{"formula": "Ba2PbF6", "sg": "Immm", "xc": "r2SCAN+rVV10", "energy of formation [eV per atom]": -3.7}